First-principles data

Formula  Case  Method  Remark  Result
SiH$_2$I adsorbate on a tetragonal WSi$_2$(112) slab with Si termination and a pre-existing I adlayer of 5.6 atoms nm⁻²  supercell area of 1.24 nm²  rev-vdW-DF2  the surface itself rearranges; the layer rearranges into a higher form than its reference, and a lower one may exist; an adsorbed state may be short-lived; the layer has a lower arrangement that the search missed; may include a further rebuilding of the surface  shortest bond from adsorbate Si to surface Si 2.40 Å; Si-H bond length within the adsorbate 1.49 Å; Si-I bond length within the adsorbate 2.48 Å
SiH2CH3 adsorbed on Ni/Si-terminated NiSi(111) precovered with 1.7 CH2CHCH2 per nm²  1.16 nm² cell  rev-vdW-DF2  -  shortest bond from adsorbate Si to surface Si 2.36 Å; C-H bond length within the adsorbate 1.10 Å; C-Si bond length within the adsorbate 1.89 Å; Si-H bond length within the adsorbate 1.50 Å
SiICH$_3$ on (110)-oriented tetragonal MoSi$_2$ with a mixed Mo/Si terminating layer  -  rev-vdW-DF2  some starts fell apart, so it may be short-lived  shortest bond from adsorbate Si to surface Si 2.34 Å; shortest bond from adsorbate Si to surface Mo 2.49 Å; shortest bond from adsorbate I to surface Mo 2.91 Å; C-H bond length within the adsorbate 1.10 Å; C-Si bond length within the adsorbate 1.90 Å; Si-I bond length within the adsorbate 2.78 Å
SiH$_3$SiH$_2$SiH$_2$ on a ScSi(010) surface terminated by both Sc and Si atoms (indexed with c < a < b)  -  rev-vdW-DF2  an adsorbate has partly split  shortest bond from adsorbate Si to surface Si 2.38 Å; longest Si-Si bond length within the adsorbate 2.90 Å
SiH3SiH2 adsorbed on Si-terminated C54-TiSi2(111) precovered with 1.7 C6H6 per nm²  1.82 nm² cell  rev-vdW-DF2  -  shortest bond from adsorbate Si to surface Si 2.36 Å; shortest bond from adsorbate Si to surface Ti 2.84 Å; shortest bond from adsorbate H to surface Ti 2.14 Å; longest Si-H bond length within the adsorbate 1.55 Å; Si-Si bond length within the adsorbate 2.35 Å
SiH2Cl adsorbed on Ni-terminated δ-Ni2Si(100) (axes b < a < c) precovered with 13.4 Si per nm²  1.05 nm² cell  rev-vdW-DF2  the surface itself rearranges  shortest bond from adsorbate Si to surface Si 2.35 Å; Si-H bond length within the adsorbate 1.49 Å; Si-Cl bond length within the adsorbate 2.09 Å
SiH2CH3 adsorbed on Si-terminated Mo3Si(110) precovered with 17.7 F per nm²  1.35 nm² cell  rev-vdW-DF2  the surface itself rearranges; the layer rearranges into a higher form than its reference, and a lower one may exist; an adsorbed state may be short-lived  shortest bond from adsorbate Si to surface Si 2.38 Å; C-H bond length within the adsorbate 1.10 Å; C-Si bond length within the adsorbate 1.87 Å; longest Si-H bond length within the adsorbate 1.50 Å
SiHI2 adsorbed on Si-terminated TaSi2(10-12) precovered with 9.2 Cl per nm²  1.53 nm² cell  rev-vdW-DF2  the surface itself rearranges; the layer rearranges into a higher form than its reference, and a lower one may exist; the layer has a lower arrangement that the search missed; may include a further rebuilding of the surface; the layer is metastable  shortest bond from adsorbate Si to surface Si 2.40 Å; longest I-Si bond length within the adsorbate 2.47 Å; Si-H bond length within the adsorbate 1.48 Å